r2SCAN gives gadolinium indate (GdInO3) in P63cm a calculated Kane energy at the minimum direct band gap of 0.00 eV. r2SCAN+U, with HSE06's ε∞ gives Fe3CrV4O16 (iron chromium vanadium oxide) in C2 a static k value of 14. r2SCAN+rVV10 gives the (01-11) surface of Ca3Bi2 in P-3m1 an ionization potential of 3.2 eV. r2SCAN, with independent particles predicts that Ga2Hf5N3 in R-3m (gap: HSE06) has a thickness for OD 3 at 193 nm of 63 nm, a film n at 193 nm of 2.10 and an optical constant k of the film at 193 nm of 1.68. PBEsol gives Ta2AuAl3 in P63/mmc a magnetic moment per atom of 0.0 μB/atom. HSE06 predicts that KPd2O3 (potassium palladium oxide) in R-3m has a calculated smallest direct gap of 2.25 eV, a ρ_calc of 5.02 g/cm^3 and an energy above the convex hull of competing phases of -68 meV/atom. r2SCAN+rVV10 predicts that Sn4S5 (tin sulfide) in I4/m has a B0 of 54 GPa. r2SCAN+U predicts that the (001) surface of Fe2GeO5 in P-1 has a surface energy per unit area of 0.9 J/m².